DFT results

Compound; Symmetry; Case; Functional; Remark; Result
KErO2; R-3m; O_{i}; r²SCAN with HSE06 band edges; -; "zero phonon line (hole capture at charge -1) 3.23 eV; relaxation energy (hole capture at charge -1) 2.58 eV"
Pb2CdO2Cl2; C2/m; (1 1 0) surface, Cl termination above PbO; r²SCAN+rVV10; -; outer atoms move out from slab middle (Cl) 0.69 Å
LiCa2C3H; P4/mbm; (1 1 0) surface, half a layer of Li2H2 termination above Ca, from the bulk band edges; HSE06; -; electron affinity 0.0 eV
lutetium pyrosilicate; P21/c; (0 1 0) surface, O termination above O and Lu, from the bulk band edges; r2SCAN; -; electron affinity 2.1 eV
zinc-blende SiGe; F-43m; B on Ge's site next to interstitial H, an ordered alloy; HSE06; -; "transition level above valence band (0/-2) 0.95 eV; transition level below conduction band (0/-2) 0.14 eV"
arsenopyrite-type rhodium diphosphide; -; (0 1 0) surface, P termination above Rh; r2SCAN; -; surface energy 1.6 J/m2
lanthanum fluorosulfide; P4/nmm; (1 1 1) surface, La termination above S, from the bulk band edges; r2SCAN; -; ionization energy 4.6 eV
Fe0.254Pt0.746; Fm-3m; random alloy; r2SCAN; -; "mixing energy -242.8 meV/atom; interaction parameter -1.281 eV per shared site; net spin moment 1.10 μB/atom; density 18 g/cm³; volume above Vegard's law 2.0 %"
KBi2CuS4; Cmc21; (1 0 0) surface, half a layer of KBi2CuS4 termination above KBi2CuS4; r2SCAN; -; tensile surface stress averaged over directions -0.2 N/m
dicalcium ruthenate; Pbca; (0 0 1) surface, O termination above Ca, from the bulk band edges; HSE06; -; electron affinity 1.6 eV
tetragonal tin monoxide; -; Ga_{Sn}-Y_{Sn} associate; r2SCAN; -; "metastable transition level above valence band (+2/+1) 0.14 eV; metastable transition level above valence band (+1/0) 0.02 eV"
NbCo2B; P21/c; neutral B vacancy, B-rich; r2SCAN; -; formation energy 2.4 eV
Bi2Mg4O9; P-3c1; Cl_{O}, site 12g at 0.03 0.37 0.92, in equilibrium with the phases into which the crystal would decompose; r²SCAN with HSE06 band edges; further charges may be stable; formation energy with Fermi level in mid gap 2.36 eV
Pb2CoWO6; C2/m; (10-1) surface, ending in 2 O over O; r²SCAN+U; -; tensile surface stress averaged over directions 0.1 N/m
Zn8TeSe7; F-43m; migration of the zinc vacancy, ion charge: 2, path: the easiest; HSE06 on a learned potential's paths; -; migration barrier 1.20 eV
β-Ga2O3; C2/m; Cl on O's site next to interstitial H; HSE06; -; "binding energy (positive if they attract) (Fermi level at the host's own trapped hole's level) -0.35 eV; binding energy (positive if they attract) (Fermi level at mid-gap) -0.35 eV; binding energy (positive if they attract) (Fermi level at the conduction band's bottom) -0.24 eV; binding energy (positive if they attract) (between neutral defects) -0.24 eV"
Ni2Si0.625Ge0.375O4; Fd-3m; random alloy; r²SCAN+U; -; "mean nearest neighbour distances (Si–O) 1.66 Å; mean nearest neighbour distances (Ge–O) 1.77 Å"
m-zirconia; -; Cl_{O}-Ga_{Zr} associate; HSE06; -; "metastable transition level above valence band (+3/+2) 0.51 eV; metastable transition level below conduction band (+3/+2) 4.70 eV; metastable transition level above valence band (+2/+1) 0.84 eV; metastable transition level below conduction band (+2/+1) 4.36 eV; metastable transition level above valence band (+1/0) 0.60 eV; metastable transition level below conduction band (+1/0) 4.61 eV"
GaAl7N8; Cm; C_{N}, site 2a at 0.81 0 1; HSE06; -; emission width at 300 K (electron capture at charge 0) 0.58 eV
Nb2RuB2; P4/mnc; (1 0 1) surface, B termination above Nb; r2SCAN; -; work function 4.4 eV
Ba3W2O9; R-3m; Va_{O}, site 18h at 0.16 0.84 0.56; r²SCAN with HSE06 band edges; "further charges may be stable; By its imaginary polar vibration the perfect crystal would distort at 0 K, and these numbers are for the undistorted form"; "zero phonon line (hole capture at charge +1) 3.46 eV; relaxation energy (hole capture at charge +1) 1.31 eV; mean phonon energy (hole capture at charge +1) 62 meV; lower bound on the Huang Rhys factor (hole capture at charge +1) 21.2; classical barrier to nonradiative capture (hole capture at charge +1) 0.88 eV; emission peak if radiative (hole capture at charge +1) 2.15 eV"
WBe22; Fd-3m; (1 0 0) surface, half a layer of Be termination above Be; r2SCAN; -; tensile surface stress averaged over directions 2.2 N/m
AlSiO3; P-31m; Va_{O}; r²SCAN with HSE06 band edges; -; "transition level above valence band (+2/+1) 1.80 eV; transition level below conduction band (+2/+1) 5.01 eV; transition level above valence band (+1/0) 2.25 eV; transition level below conduction band (+1/0) 4.57 eV; transition level above valence band (0/-1) 5.85 eV; transition level below conduction band (0/-1) 0.97 eV"
CsP7; Pbcm; (1 0 0) surface, P termination above 2 P; r²SCAN+rVV10; -; outer atoms move out from slab middle (P) 0.06 Å